Simulation summary

When the Ni-Au-Sn compound Ni3AuSn2 (P6/mmm) (33% unlike-species pairs, P6/mmm ordering) is calculated with vdW-DF-cx (remark: doubtful: it includes the strain energy of another functional's geometry), the E − E(P6/mmm order, 67% unlike pairs) is -37.76 meV atom⁻¹.